Computed values

Within DFT (r2SCAN), TaAg2Au8 (Immm) is found to have an avg. Im ε_inter for λ from 800 to 2500 nm of 41.

AuAg2 (C2/m) was studied in DFT (r2SCAN), where its avg. Im ε_inter for λ from 800 to 2500 nm equals 20.

SnZn2Rh4Ge (P4/mmm) was studied in DFT (r2SCAN), where its avg. Im ε_inter for λ from 800 to 2500 nm equals 20.

Cu5Ni (Cm) was studied in DFT (r2SCAN), where its avg. Im ε_inter for λ from 800 to 2500 nm equals 31.